Calculations on a free-standing (110) film of 8 cation layers cut from monoclinic (P21/c) HfO2 (with 4 H2O taken up on each face per 38 Å² cell) with r2SCAN+rVV10 (remark: not checked against measurements) yield an average bond length of 3-fold coordinated surface O of 2.07 Å, an avg. Bader charge of surface O (CN = 3) of -1.29 e, a mean metal–ligand bond length of surface OH species attached to 1 metal centre of 2.13 Å, a mean Bader charge of surface μ_1-OH of -0.69 e, a mean cation–OH bond distance for 2-fold coordinated OH at the surface of 2.15 Å and an avg. OH Bader charge (at the surface, bound to 2 cations) of -0.69 e.
Calculations on a free-standing (110) film of 8 cation layers cut from polar orthorhombic (Pca21) ZrO2 (polar axis c, with 1 H2O taken up on each face per 37 Å² cell) with r2SCAN+rVV10 (remark: not checked against measurements) yield an average bond length of 3-fold coordinated surface O of 2.11 Å, an avg. Bader charge of surface O (CN = 3) of -1.31 e, a mean metal–ligand bond length of surface OH species attached to 1 metal centre of 2.01 Å, a mean Bader charge of surface μ_1-OH of -0.69 e, a mean cation–OH bond distance for 2-fold coordinated OH at the surface of 2.21 Å and an avg. OH Bader charge (at the surface, bound to 2 cations) of -0.71 e.
With r2SCAN+rVV10, we obtain for a free-standing (101) film of 8 cation layers cut from polar orthorhombic (Pca21) Hf0.5Zr0.5O2 (polar axis c, Hf and Zr in alternate planes, with 2 H2O taken up on each face per 37 Å² cell) (remark: not checked against measurements; it may have no barrier to the lower form; only metastable) an avg. O bond length (O CN = 3, positive polar face) of 2.12 Å, an average Bader charge of 3-fold coordinated O on the positive polar surface of -1.31 e, a mean bond distance to the cation for 1-coordinate OH on the positively polarised face of 2.05 Å, an average Bader charge of OH coordinated to 1 cation on the positively polarized surface of -0.70 e, a mean distance from OH to its 2 neighboring cations at the surface with positive polarization charge of 2.20 Å and a Bader charge averaged over OH species bonded to 2 cations at the surface with positive bound charge of -0.71 e.